First-principles data

Calculations on AgLiCs2Cl4 (P4mm) with SevenNet-0 (machine-learned potential) (remark: doubtful: the cell and its end members may not have kept one structure) yield an energy of mixing from CsAgCl2 and CsLiCl2 in the P4/nmm structure of -1.989 meV/atom.